Computed values

DD-PBE0 on HSE06 geometries gives Cd$_{Si}$ in elemental silicon (net charge 0, S = 1 spin state, roughly trigonal (C_3v)) (remark: the ground state is unsure) a total spin population on the Cd atoms of 0.22 electrons and a total spin population on the Si atoms of 1.78 electrons.